First-principles data

r2SCAN+rVV10 run on ThHg2 [P63/mmc], (10-12) surface finished: vacuum work function = 3.78 eV
r2SCAN+rVV10 run on SmSnBi(1 5 0) slab [Cmcm] finished: vacuum work function = 4.01 eV